DFT results

Compound, Case, Method, Remark, Energy of the transition state relative to the final state [eV], Total-energy change from initial to final state [eV]
a Si dangling bond (backed by two Si and one O) near the interface of SiO2 on Si(001) (model 3), "0.7 Å into the Si from interface 2, total charge 0, reaction: Si-H + HF → Si-F + H2", HISS, one path at one site in one model; an end point may not be fully relaxed; the products have a lower arrangement; not checked against measurements, 1.66, -0.22